PBEsol with a finer k-mesh on r²SCAN+rVV10 geometries predicts that a wurtzite-phase Al₀.₆₇Sc₀.₃₃N(0001) layer between two molybdenum (110) contacts held at the same potential (8 cation planes thick, ordered alloy with zigzag chains of the rarer cation, bcc Mo strained to fit the film, single domain, with 1/3 O added for each outermost cation at its top interface) (remark: not checked against measurements; an interface reacted) has a ΔE (Pup state minus P_down state) of -0.61 J/m².
optB88-vdW//rev-vdW-DF2 predicts that dissociation of adsorbed Pt(cyclo[CH₂CH₂CHCHCH₂CHCHCH])(CH₃)₂ into Pt(CH₃)₂* and cyclo[CH₂CH₂CHCHCH₂CHCHCH]* on Pt(111) (remark: this method puts whole depositions too far uphill; an adsorbate's ring lies on the surface, and has nearly left its metal) has a reaction energy with each species adsorbed separately of -0.30 eV.
r2SCAN predicts that defect complex of Ge_Zn and H near the interface of amorphous HfO₂ on amorphous InGaZn₄O₇ (1.7 Å into the amorphous InGaZn4O7 from interface 1) (remark: one site in one model; binding against interstitial H probably comes from the glass's unlike sites, not an attraction; not checked against measurements) has an Eb(H) referenced to H interstitial 5.8 Å inside a-InGaZn₄O₇, bound > 0, EF = midgap of a-InGaZn₄O₇ of 0.46 eV.
PBEsol on HSE06 geometries gives Mg on Al's site next to Ti on Al's site in wurtzite AlN in P63mc (charge -1, spin 1/2, about Cs symmetry, nucleus: N with 2 Al at 1.84 Å, 1 Ti at 1.90 Å and 1 Mg at 2.07 Å, 1.9 Å from the atom with the most spin) an isotropic part of the nitrogen-14 hyperfine tensor of -3.08 MHz, a ¹⁴N anisotropic hyperfine constant b (A∥ = a + 2b) of -0.45 MHz, a ¹⁴N nuclear quadrupole coupling constant of -0.75 MHz and a spin-up minus spin-down electron count in the atom's Voronoi cell of -0.007 electrons.
r²SCAN+rVV10 predicts that tetragonal (P42/nmc) HfO2 with Y on 12.5% of the cation sites and compensating vacancies on 3.12% of the O sites (clamped to the polar phase's (111) plane at -2% biaxial strain, in its own lowest orientation, one quasi-random Hf28Y4O62 cell) (remark: the tetragonal cell is distorted, and is tetragonal only on average) has an Y effective coordination number of 7.7, a mean bond length at Y sites of 2.321 Å, a Hf effective coordination number of 6.8, a mean bond length at Hf sites of 2.133 Å, an O effective coordination number of 3.5 and a mean bond length at O sites of 2.150 Å.
r²SCAN on r²SCAN+rVV10 geometries gives a Mo atom (in Cl2MoO2; bonded to 2 O and 2 Cl, and to 2 F of the surface) of reacted MoO2Cl2 (turned into Cl2FMoO2 (with F from the slab, on F and Ti)) on fluorine-passivated anatase TiO₂(101), 5.2 terminal + 5.2 bridging F per nm² (coverage 0.86 per nm²) (remark: other products may be lower) a ground-state QTAIM charge of Mo of 2.64 e.
r²SCAN+rVV10 with HSE06 band edges + a polaron self-interaction correction predicts that a silver substitutional on cadmium in ordered Mg₀.₇₅Cd₀.₂₅Te in P-43m (an ordered alloy) (remark: spin-orbit coupling matters here, and is left out; less sure for a partly filled d or f shell; may be too deep; the host's gap may be too narrow; this method missed its lab check) has a (0/-) CTL above the VBM of 0.87 eV and a (0/-) CTL below the CBM of 1.88 eV.
r2SCAN gives InP (space group F-43m) doped with 6.1×10²⁰ cm⁻³ Pb occupying 3.12% of the In sublattice (periodic array of neutral dopants, at the undoped r2SCAN+rVV10 lattice, site symmetry -43m) (remark: not checked against measurements) a mean Pb nearest-neighbour bond length of 2.697 Å, a displacement Δr of Pb relative to the host lattice site of 0.00 Å, a total spin moment per impurity of 0.93 μ_B and a mean undoped-host bond length at the substitution site of 2.549 Å.
r2SCAN predicts that W at the Cu(111)/TiN(111) coincidence interface with Ti-terminated TiN (substituting for Cu 1.1 Å from the interface plane, one solute atom per 0.66 nm², matched at 4:3 surface cells, rotated by 30°, TiN strained by -2.4% and -2.4%) (remark: not checked against measurements; an idealized interface, with no sites tried inside the TiN) has a ΔE_seg (bulk Cu substitutional reference, negative = exothermic segregation) of -0.71 eV.
r²SCAN+rVV10 predicts that Mo_3 on clean GaN(10-10) (lowest form found, unreacted with the surface) (remark: this method missed its lab check; the intact adatom is only metastable; rests on an intact structure that is metastable against reacting with the surface) has an island binding energy per atom with respect to well-separated adatoms (> 0 if bound) of 1.00 eV and an adatom detachment energy (one atom, final state an isolated adatom) of 1.07 eV.
HSE06 ΔSCF on r²SCAN geometries predicts that a complex of a germanium substitutional on yttrium and an oxygen vacancy in bixbyite Y₂O₃ (charge -3, on the Y site with 6 O at 2.25 to 2.33 Å, atom: Ge with 1 O at 1.94 Å and 2 Y at 2.81 to 2.88 Å, part of the defect) (remark: such values missed their lab check) has a Ge 2p core-level shift with respect to Ge_Y in the +1 charge state of -5.00 eV.
HSE06-D3(BJ)//r²SCAN+rVV10 gives a neutral C atom on Si's site in clean Si(001)-2×1, strained by +3.0% in its plane (2.51 nm² cell) (remark: a bare dimer is flat rather than buckled in some state; its electronic state is in doubt; its k-points omit Γ, so the gap may be too wide; on this stretched face a flat dimer may be lower) a theoretical gap of the thin slab with its surface states (with C in the third atomic layer (under a dimer row)) of 0.53 eV, a highest occupied level of the slab (with C in the third atomic layer (under a dimer row), relative to vacuum) of -5.14 eV, a lowest unoccupied level of the slab (with C in the third atomic layer (under a dimer row), relative to vacuum) of -4.60 eV, a theoretical gap of the thin slab with its surface states (with C in the fourth atomic layer (between the dimer rows)) of 0.50 eV, a highest occupied level of the slab (with C in the fourth atomic layer (between the dimer rows), relative to vacuum) of -5.17 eV and a lowest unoccupied level of the slab (with C in the fourth atomic layer (between the dimer rows), relative to vacuum) of -4.67 eV.
ωB97M-V/C-PCM//B3LYP-D4 gives the aqueous cleavage of the Si-O bond of Si(OH)2F-OH by F⁻ with NH4⁺ (3 further explicit waters, etchant at 1 mol/L, its parts already together, associative path) (remark: this method missed its lab check; a structure keeps a stray imaginary mode) a relative Gibbs energy of the adduct INT2 (25 °C, separated reactants as zero) of 35.7 kJ mol⁻¹.
HSE06 on r²SCAN geometries predicts that cleavage through a sheet of interstitial H in the (100) plane of Ga2O3 in C2/m (β-gallia-type structure, axes b < c < a, β = 104°, 11.29 H per nm² or 2 per primitive cell of the plane, neutral cell, cut between atomic planes 1.83 Å apart, with O outermost on both sides) (remark: not checked against measurements; the guests' form in the crystal is probably only metastable) has an E_seg per H atom (bulk → relaxed cleavage surface, negative values weaken cohesion) of -0.92 eV, a relaxed (W_sep − W_sep,pure)/W_sep,pure of -151.5 % and a relaxed cleavage energy (sum over both faces) of -0.568 J/m².
HSE06 predicts that a complex of a germanium substitutional on zirconium and a germanium substitutional on zirconium in m-ZrO₂ (charge +1, spin 1/2, about Ci symmetry, nucleus: O with 1 Ge at 1.85 Å and 2 Zr at 2.26 to 2.73 Å, with the most spin, mean of 2 alike) has a smallest-magnitude principal value of the ¹⁷O hyperfine tensor of -13.4 MHz, a ¹⁷O principal hyperfine coupling constant (middle by magnitude) of -15.0 MHz, a largest-magnitude principal value of the ¹⁷O hyperfine tensor of -250 MHz and a core spin-polarisation contribution to A_iso(¹⁷O) of 67.9 MHz.
PBE0-D3(BJ)/SMD//B3LYP-D4 with no outer waters predicts that the aqueous conversion of [TiO(C2H6O2)(H2O)3]²⁺ (distorted octahedral, singlet, ligand bound by 2 alcohol OH, protonated at coordinated alcohol O ×2) to [Ti(C2H5O2)(OH)(H2O)4]²⁺ (octahedral, singlet, ligand bound by 1 alcohol O, protonated at alcohol O) (balanced by liquid water; ligand, in any protonation state: ethylene glycol) (remark: not checked against measurements) has a ΔG°(25 °C) of -0.4 kJ mol⁻¹.
harmonic transition-state theory on RPBE//rev-vdW-DF2 gives the reaction Al(N(CH3)2)I* → AlI* + N(CH3)2* on Al/Cu-terminated θ-CuAl2(101) a base-10 logarithm of the forward reaction rate constant in s⁻¹ at 200 °C of 8.1, a base-10 logarithm of the forward reaction rate constant in s⁻¹ at 300 °C of 9.0, a base-10 logarithm of the forward reaction rate constant in s⁻¹ at 400 °C of 9.6 and a log₁₀(k_−1/s⁻¹), reverse step, per site with θ = 1 for each reacting adsorbate, T = 300 °C of 8.9.
CCSD(T) with a fixed core hole on r²SCAN+rVV10 geometries predicts that a C atom (bonded to 3 H and N) of gaseous methylamine (MeNH2) (isolated molecule) has a C 1s binding energy shift relative to C bonded to 4 H in gas-phase CH₄ of 0.74 eV.
r2SCAN predicts that CrSi2 in P6222 (C40 structure, in tension along [2-1-10], other stresses relaxed) has a minimum acoustic wave modulus ρv_min² (15% strain in tension) of 31.7 GPa.
HSE06 on r²SCAN geometries gives an O atom (bonded to 2 In and 2 Zn; 2.58 Å from the defect) at an O vacancy with one H 2.3 Å away (charge -1; as H on metal; the missing O was bonded to 1 Ga and 3 Zn; the metals nearest to the vacant site are Ga at 1.5 Å, Zn at 1.7 Å, Zn at 1.7 Å, Zn at 2.6 Å and In at 3.4 Å) in amorphous In-Ga-Zn oxide (In:Ga:Zn = 1:3:6) (remark: such values missed their lab check; a learned potential made the glass; metals trap two of the electrons, and in HSE06 such forms are almost never as stable as charge +1) a C_Q (e²qQ/h) of ¹⁷O of -1.65 MHz.
r2SCAN gives a complex of a carbon substitutional on oxygen and a hafnium substitutional on aluminum in sapphire (Al₂O₃) (in its lowest form at each charge) (remark: not checked against measurements) a lowest principal elastic dipole moment at charge +1 and EF = Ev (positive sign: defect expands the lattice) of 16.8 eV, an intermediate principal double-force moment of the defect (elastic dipole, positive = expansive), charge +1, Fermi level at the top of the valence band of 23.0 eV and a largest elastic dipole eigenvalue at charge +1, Fermi energy at the valence-band maximum (positive if the lattice expands) of 32.3 eV.
r²SCAN+rVV10 predicts that a gain peak (mostly the antisymmetric deformation of CH3 bonded to N) in the infrared difference spectrum (after less before, reacting groups only, field normal to the surface, 20 cm-1 line width) of the step SiMe3(NMe2) → SiMe3* + NMe2* on Cu(111) (clean) (0.9 nm² cell) (remark: such values missed their lab check in r2SCAN+rVV10; the product may have lower forms) has a harmonic frequency of 1485 cm-1.
DD-RSH-CAM gives Rh on B's site in BN in F-43m (remark: less sure for a partly filled d or f shell) a (-/2-) CTL above the VBM of 5.99 eV and a (-/2-) CTL below the CBM of 0.55 eV.
PBEsol with a finer k-mesh on r²SCAN+rVV10 geometries predicts that an MFM capacitor at 0 V (ferroelectric: Pca21 Hf₀.₅Zr₀.₅O₂ (111), both electrodes: Pt (111)) (6 cation planes thick, ordered alloy, fcc Pt strained to fit the film, abrupt single-domain model, polarization counted from cubic fluorite, with Nb in place of all the outermost cations and 1/2 O added for each outermost cation at its top interface, at the bottom electrode) (remark: the same calculation in r2SCAN+rVV10 missed its lab check; an electrode reconstructed; rough, as the potential in the film isn't linear; includes any change in the interface's bonding) has a change in electron Schottky barrier height on polarization reversal (P away from minus toward the electrode) of 0.06 eV.
optB86b-vdW on r²SCAN geometries predicts that an indium substitutional on silicon in CoSi₂ in Fm-3m (remark: not checked against measurements; may not be converged with the cell's size) has a solution energy of In relative to bulk In and bulk Si of 2.02 eV.
HSE06 predicts that an added B atom (bonded to 1 H at 1.39 Å and 3 Si at 2.06 to 2.07 Å; 3.9 Å into the Si from the interface) at B on Si's site with added H (charge 0; 3.5 Å into the Si from the interface) in a stack of SiO₂ film on the Si(001) substrate (remark: one small model of the interface) has an IAO-derived net atomic charge q(B) in the ground state of -0.58 e.
rev-vdW-DF2 gives the reaction CH2N* → CH2* + N* on Si/Ti-terminated Ti5Si3(0001) (remark: this method missed its lab check; the program warned about an electronic state) a barrier height from the adsorbed reactant to the transition state of 0.98 eV.
ωB97M-V/C-PCM//B3LYP-D4 predicts that Si-O bond breaking by HF₂⁻(aq) in SiO₂ modeled as a Si(OSiH₃)(OH)₂-OSiH₃ cluster (4 further explicit waters, etchant at 1 mol/L, associative path) (remark: this method missed its lab check) has a ΔGRC relative to isolated reactants (T = 25 °C) of 13.1 kJ mol⁻¹, a first transition-state free energy with respect to infinitely separated reactants (silicon–fluorine bond formation and hydrogen transfer, 25 °C) of 49.2 kJ mol⁻¹, a ΔG for forming the first intermediate, an adduct, from the separate reactants at 25 °C of 31.4 kJ mol⁻¹, a relative Gibbs energy of TS2 (hydrogen transfer, 25 °C, separated reactants as zero) of 34.1 kJ mol⁻¹, a relative Gibbs energy of the adduct INT2 (25 °C, separated reactants as zero) of 32.3 kJ mol⁻¹ and a ΔG(TS3, Si–O cleavage) vs. separated reactants at 25 °C of 37.0 kJ mol⁻¹.
LAK + Boltzmann transport with a constant mean free path gives Co2PdTa4Se12 in C2/m (r2SCAN structure, axes b < a < c) (remark: not checked against measurements; without dispersion, so weakly bound layers or chains may lie too far apart; its Fermi surface is small, so slight doping could change this greatly) a three-axis average of the transverse orbital MR at a field-mean free path product of 100 T nm of 6.1 %, a three-axis average of the transverse orbital MR at a field-mean free path product of 1000 T nm of 160 %, an orbital contribution to the longitudinal magnetoresistance at Bλ = 100 T nm, averaged over x, y and z of 2.7 % and an orbital contribution to the longitudinal magnetoresistance at Bλ = 1000 T nm, averaged over x, y and z of 40 %.
rev-vdW-DF2 gives AlI3 adsorbed on Al/Ir-terminated IrAl(110) precovered with 2.9 CH2CHCH2 per nm² (1.02 nm² cell) a Bader charge on the adsorbate (net) of 0.18 e, a work-function difference between the surface with and without the adsorbate of 1.14 eV and an ω_max of the adsorbate (harmonic) of 348 cm-1.
HSE06 on r²SCAN+rVV10 geometries predicts that non-polar orthorhombic (Pbcn) Hf0.5Zr0.5O2 with Al on 12.5% of the cation sites and Mo on 6.25% of the cation sites (stress-free, one quasi-random Hf13Zr13Al4Mo2O64 cell) (remark: not checked against measurements) has a highest occupied energy level vs. that of the polar Pca2_1 polymorph, aligned on the anions of -0.10 eV and a lowest unoccupied level relative to that of the polar Pca21 phase, aligned at the anions of 0.01 eV.
r2SCAN predicts that an In atom (bonded to 6 O; 3.90 Å from the defect) at an O vacancy holding one H (charge +1; as H on metal; the missing O was bonded to 2 In and 1 Ga; nearest metals Ga at 1.7 Å, In at 2.2 Å, In at 2.3 Å, In at 3.6 Å and In at 3.7 Å) in amorphous In-Ga oxide (In:Ga = 1:1) (remark: not checked against measurements; a learned potential made the glass; without the cell's charged background, about 0.2 eV higher per unit of positive charge; with the core hole its sign may differ) has an In 1s binding energy shift in the initial-state approximation, relative to the In mean in the pristine film of 0.21 eV and an initial-state contribution to the In 1s binding energy shift, referenced to the same atom with no defect present of 0.08 eV.